DFT results

CuInGeS4 (I-4), +2.4% biaxial strain in the (001) plane, other dimensions held | PBE | energy relative to the unstrained cell 5.328 meV/atom | mean in-plane stress, positive in tension 1.673 GPa
TaWMo (Fmm2, No. 42) | PBE | density of states within about 0.2 eV of the Fermi level 0.493 states/eV per atom | mean Fermi velocity 7.450 10⁵ m/s
clinoenstatite (MgSiO3) (P2_1/c, No. 14), -0.8% biaxial strain in the (010) plane | PBEsol | calculated smallest direct gap 4.737 eV [experiment: unstrained MgSiO3 (enstatite, Pbca): band gap = 8.8 eV (300 K, normal-incidence specular reflectance)]
AlN, +1% uniaxial strain along [0001] | PBEsol | calculated band gap 4.12 eV [experiment: unstrained AlN (2H, P63mc): band gap = 6.2 eV (300 K)]